Calculated properties

1. Rb₂AuCuTe₂, slab model of the (100) surface, ≈8-Å-thick layer with the outermost Rb substituted by Tl, indices in the ordered crystal's lattice basis: HSE absorptance of the freestanding film at 589 nm 12.45 %, absorptance of the freestanding film at 193 nm 7.366 %